an interfacial N dangling bond backed by three Ga, with F added, in HfO2/GaN(0001) (in the GaN, 1.2 Å away from interface 2 with HfO2, nitrogen face (000-1)) was studied in r2SCAN meta-GGA (remark: one site in one model; one charge is only metastable; a lower structure may be missing; the passivant also bonds to other atoms; the passivant doesn't stay bonded at the defect; the defect moves or rebonds away from this site; the same calculation in HSE06 missed its lab check), where its transition level above valence band of GaN (0/-1) equals -0.36 eV.

Within HSE06 hybrid DFT, H_i at the Si3N4/GaN interface for both polarities of GaN (interface 1: amorphous Si3N4 on the (0001) Ga-terminated face of GaN, site 2.7 Å into the Si3N4, bonded to 1 N at q = +2, to 1 Si at q = -1) (remark: one site in one model; a metastable level; the H stays a proton, with its electrons on the stack's own atoms; its depth differs with its charge; this method missed its lab check) is found to have a transition level above valence band of GaN (0/-1) of 2.59 eV, a transition level below conduction band of GaN (0/-1) of 0.62 eV, a transition level above valence band of amorphous Si3N4 (0/-1) of 2.14 eV and a transition level below conduction band of amorphous Si3N4 (0/-1) of 2.31 eV.

an N vacancy with added Cl near the SiO2/GaN(1-100) interface (0.5 angstroms inside the GaN from interface 1) was studied in HSE06 hybrid DFT (remark: one site in one model; a metastable level; includes a wider rearrangement of the stack; its depth differs with its charge; this method missed its lab check), where its transition level above valence band of GaN (+1/0) equals 1.40 eV.